DFT results

r2SCAN run on SrPd4O8 in R-3m (remark: without LO-TO splitting) finished: highest zone-center phonon frequency = 555 cm-1
OFR2 run on Ag2Pd2SnSb in P4mm finished: density of states within about 0.2 eV of the Fermi level = 0.354 states/eV per atom
PET-OMat-S (machine-learned potential) run on tetragonal VZnAl2 in I-4m2 (remark: without LO-TO splitting) finished: highest zone-center phonon frequency = 353 cm-1
MACE-MPA-0 (machine-learned potential) run on Rb3CuI2 in Immm, +1.5% biaxial strain in the (001) plane, other dimensions held finished: lowest optical phonon at the zone centre (negative if imaginary) = 30.60 cm⁻¹